DFT results

Formula  Space group  System  Functional  Remark  Result
Be3ZnSe4  P-43m  at 12 GPa  DFT (PBEsol)  -  static dielectric constant 7.9
tetragonal Ti-Rh-Mn-Co compound Ti$_{3}$RhMnCo  I4/mmm, No. 139  -  DFT (PBEsol)  -  density of states within about 0.4 eV of the Fermi level 0.758 states/eV per atom; spin polarisation near the Fermi level 15.49 %; shear modulus (Hill average) 76.62 GPa; Young's modulus (Hill average) 204.0 GPa; highest zone-centre vibration of the computed cell 323.2 cm⁻¹; largest spin moment on one atom 0.610 μB
Sn4SSe2Te  P4/mmm  -  SevenNet-l3i5 (machine-learned potential)  without LO-TO splitting  highest zone-center phonon frequency 164 cm⁻¹
monoclinic Au$_{2}$Ge$_{2}$BiSb  Pm, No. 6  -  r2SCAN meta-GGA  -  density 10.59 g/cm³; mean distance to the nearest neighbour 2.693 Å; mean distance from Bi to its 6 nearest neighbours 2.985 Å; mean distance from Sb to its 6 nearest neighbours 2.923 Å